DFT-r2SCAN predicts that GaNbZr in P6₃/mmc has an enthalpy of formation of -0.45 eV atom⁻¹.
DFT-r2SCAN gives ZnZrB₂O₆ in R3̄ a crystal density of 4.59 g/cm³, an energy relative to competing phases of 48 meV atom⁻¹ and a cohesive energy per atom of 6.38 eV atom⁻¹.
r2SCAN, of the electrons alone predicts that magnesium boronitride (Mg₃BN₃) in P6̄m2 has a birefringence of 0.223 and a refr. index of 1.958.
DFT-PBEsol gives La2MgNi2 in P4/mbm a bulk resistivity at room temperature of 49.8 μΩ cm.
DFT-r2SCAN gives BaMgNi4P4 in P4/mmm an energy relative to competing phases of 65 meV atom⁻¹ and a D(EF) of 0.57 per eV per atom.
GW (G0W0@r2SCAN) predicts that NaAlSe2 in I4/mcm has a calculated bandgap of 4.00 eV.
DFT-r2SCAN predicts that Ti₂CaN₃ in Immm has a net spin moment of 0.00 μB/atom.
DFT-PBEsol gives NaOs2Si2 in I4/mmm a square-wire resistivity ρ (w = 8 nm, T = 300 K) of 21.8 μΩ cm.
DFT-r2SCAN predicts that AlBaKF₆ in P6₃mc has a net spin moment of 0.00 μB/atom.
DD-r2SCANH with spin-orbit coupling predicts that Au₂RbCs₄Cl₃ in P2/m has a calculated bandgap of 3.70 eV.
DFT-PBE predicts that OsMnB₄ in P6̄m2 has a net spin moment of 0.00 μB/atom.
a learned potential, Reuss's bound at 300 K, on a structure that the potential relaxed and DFT didn't gives Rh₆SrBa₄Sb₆ in Im3̄m a KR (300 K, MLIP) of 74.9 GPa.